{"compound": "HfZrTi2S8", "space_group": "Pm", "system": "-3.6% biaxial strain in the (001) plane", "method": "DFT-PBEsol", "a [Å]": 6.166, "lattice constant b [Å]": 3.518, "c-axis length [Å]": 10.18, "ρ [g cm⁻³]": 4.885, "mean NN distance [Å]": 2.438, "shortest center-to-vertex distance in the S coordination polyhedron [Å]": 2.373}
{"compound": "monoclinic Ti₃GeO₈", "space_group": "Cm", "system": "+3% biaxial strain in the (100) plane", "method": "GFN1-xTB (tight binding)", "remark": "doubtful: it relaxed to a cell whose proportions differ from the given one's by over 8%", "volume [Å^3/atom]": 11}
{"compound": "SnGeSi2O8", "space_group": "Cmmm", "system": "-0.8% biaxial strain in the (001) plane", "method": "DFT-PBE", "a [Å]": 6.168, "lattice constant b [Å]": 6.319, "c-axis length [Å]": 5.825, "ρ [g cm⁻³]": 5.493, "mean NN distance [Å]": 1.838, "shortest center-to-vertex distance in the Sn coordination polyhedron [Å]": 2.014}
{"compound": "cubic KTaO₃ (potassium tantalate)", "space_group": "Pm3̄m", "system": "+1.6% biaxial strain in the (111) plane", "method": "DFT (r2SCAN)", "strain energy Es [meV/atom]": 7.297, "average in-plane stress (tensile positive) [GPa]": 5.922}
{"compound": "monoclinic ordered Ta₁.₅Nb₀.₅C", "space_group": "Pm", "method": "DFT (r2SCAN)", "density of states N(E) averaged over approximately EF ± 0.4 eV [states/eV per atom]": 0.271, "energy difference ΔE with respect to the P2/m ordered configuration [meV/atom]": -0.764}
{"compound": "ZnSiO3", "space_group": "Ibam", "system": "-0.75% uniaxial strain along [100]", "method": "DFT-PBEsol", "hole effective mass mh* harmonically averaged over directions [m0]": 1.717, "strain energy Es [meV/atom]": 0.122, "σ (uniaxial, tension positive) [GPa]": -0.314}
{"compound": "ordered Sn₀.₅Ge₀.₅Se", "system": "two-dimensional structure, +2% uniaxial strain along a shortest lattice vector, other dimensions held", "method": "hybrid DFT (HSE06)", "remark": "doubtful: the k-points may have missed a band edge, or a crossing of bands", "CBM depth below vacuum [eV]": 3.5}
{"compound": "rhombohedral CoPdSi₄", "space_group": "R3̄m", "system": "-1% uniaxial strain along [0001]", "method": "DFT (r2SCAN)", "remark": "doubtful: the average over energy may be far from the value at the Fermi level itself, and can even change the other way", "density of states N(E) averaged over approximately EF ± 0.4 eV [states/eV per atom]": 0.208}
{"compound": "rhombohedral Li₂CdZnP₂", "space_group": "R3m", "system": "-1% biaxial strain in the (0001) plane", "method": "DFT-PBEsol", "lowest Γ-point phonon frequency excluding acoustic modes (imaginary reported as negative) [1/cm]": 79.40}
{"compound": "monoclinic Cr₃Fe₂PdO₈", "space_group": "C2/m", "method": "PBE+U", "total magnetic moment per atom [μB per atom]": 1.1}
{"compound": "cubic AuGaAl", "space_group": "F4̄3m", "system": "+3% biaxial strain in the (001) plane", "method": "SevenNet-0 (machine-learned potential)", "volume [Å^3/atom]": 19}
{"compound": "cubic CaSiO3 perovskite", "space_group": "Pm-3m", "method": "DFT (r2SCAN)", "Poisson's ratio from the Hill-averaged bulk and shear moduli": 0.216, "longitudinal sound velocity vl (polycrystalline) [km/s]": 10.57, "transverse sound velocity vt of the polycrystalline aggregate [km/s]": 6.360, "Debye temperature ΘD from the average sound velocity [K]": 1002, "expt.": "CaSiO3 (wollastonite, P-1): longitudinal speed of sound = 7.48 km/s, transverse speed of sound = 4.26 km/s, Debye temperature = 594 K (from elastic constants)"}